When α-Ga2O3 (R-3c) with H on 1.04% of the O sites (6.5×10²⁰ cm⁻³) (periodic array of neutral dopants, at the undoped r2SCAN lattice) is calculated with r2SCAN (remark: not checked against measurements), the difference in Fermi level depth in the conduction band (with SOC minus without, undoped host, rigid bands, equal electron count) is 0.000 eV.
We ran r2SCAN on BP (F-43m) with Be on 1.56% of the B sites (6.7×10²⁰ cm⁻³) (periodic array of neutral dopants, at the undoped r2SCAN lattice) (remark: not checked against measurements) and found that its Δ(E_V − E_F) due to SOC for the undoped host with rigid bands at the same hole concentration p is 0.013 eV.
When P-3m1 HfS2 doped with 6.2×10^20 cm^-3 Br on S sites (2.08% substitution) (bulk layered crystal, periodic array of neutral dopants, at the undoped r2SCAN+rVV10 lattice) is calculated with r²SCAN on r²SCAN+rVV10 geometries (remark: not checked against measurements), the difference in Fermi level depth in the conduction band (with SOC minus without, undoped host, rigid bands, equal electron count) is 0.000 eV.
When InSb (F-43m) with C on 1.56% of the Sb sites (2.3×10²⁰ cm⁻³) (periodic array of neutral dopants, at the undoped r2SCAN+rVV10 lattice) is calculated with r2SCAN (remark: not checked against measurements), the Δ(E_V − E_F) due to SOC for the undoped host with rigid bands at the same hole concentration p is 0.124 eV.